| compound | space group | case | theory | remark | result |
|---|---|---|---|---|---|
| V₆IrAl | Pm3̄, #200 | - | AM05 | - | formation energy -0.35 eV/atom |
| TiNbMoCu | F4̄3m, #216 | +0.5% biaxial strain in the (001) plane | HSEsol | - | volume 15.1 Å³/atom |
| ScTiRuFe | F4̄3m, #216 | - | rSCAN | doubtful | net magnetic moment 0.17 μB/atom |
| AuBiOTe | P4/nmm | - | HSE | - | theoretical band gap 0.48 eV |